{"formula": "HZO", "sg": "Pc, monoclinic", "case": "Sb dopant on a Hf site (SbHf), net spin 1 μB at charge -2 and 0 μB at charge -3, in a metastable form at charge -2", "xc": "DD-r2SCAN", "remark": "one charge is never the lowest (negative U); the same atoms are lower as another defect; the host also self-traps holes; such values missed their lab check", "vertical PL energy, valence band hole captured by the defect at q = -3 [eV]": 3.87, "vertical optical transition energy for hole ionization at q = -2 [eV]": 6.12}
{"formula": "diamond cubic silicon", "sg": "Fd3̄m, cubic", "case": "Pt-C pair (Pt(Si)–Cᵢ), net spin 1 μB at charge +1 and 0 μB at charge 0, in a metastable form at charge +1", "xc": "HISS", "remark": "the same atoms are lower as another defect; the spin is unsure; such values missed their lab check", "Eem^vert (e⁻ capture, initial q = +1) [eV]": 1.06, "vertical electron photoionization energy of the defect in charge state 0 [eV]": 1.33, "vertical PL energy, valence band hole captured by the defect at q = 0 [eV]": 0.09, "vertical optical transition energy for hole ionization at q = +1 [eV]": 0.36}